Calculated properties

Fe substituting for Au in TiAu2 (I4/mmm) (1 in 18) was studied in DFT-r2SCAN (remark: doubtful), where its lattice constant a equals 3.417 Å, its lattice constant c equals 8.577 Å, its mean distance from the doped site to its 10 nearest neighbours equals 2.750 Å and its change in volume per atom equals -1.076 %.

A neutral zinc-site vacancy in tetragonal Hf5Zn (P4/mmm) (cell size N_atoms = 24) was studied in DFT-HSE06, where its density of states within about 0.4 eV of the Fermi level equals 0.811 states/eV per atom.

A neutral Zn vacancy in GdZnAsO (P4/nmm) (32-atom cell, from the pure elements) was studied in BEEF-vdW (remark: doubtful: it includes the strain energy of another functional's geometry), where its defect formation energy equals 0.76 eV.

hexagonal ZrNi2Sn (P63/mmc) was studied in MACE-MPA-0 (machine-learned potential), where its energy of formation equals -0.56 eV/atom.